Computed values

PBEsol run on orthorhombic HfMg₂Pd₄ScSr₂ (No. 21) finished: volume per atom = 22.3 Å³/atom
Stillinger-Weber (force field) run on CdHgZn2S4 (R3m) finished: lowest zone-centre optic mode frequency (negative when imaginary) = 48.65 cm⁻¹
LDA run on tetragonal ordered Mg₀.₅Hg₀.₅Se (No. 122), +2% uniaxial deformation along [001] finished: strain energy per atom = 0.743 meV atom⁻¹, applied uniaxial stress (σ > 0 for tension) = 0.472 GPa
LDA run on trigonal Pb₂SSnTe₂ (No. 156), pressurized to 6 GPa (remark: without LO-TO splitting) finished: highest Γ-point phonon frequency = 203 cm⁻¹